Simulation summary

crystal; symmetry; theory; enthalpy of formation [eV/atom]
C7H8N4Te; P21; r2SCAN+D3(BJ); 0.0
Ca2SnO4; Fddd; r2SCAN meta-GGA; -2.6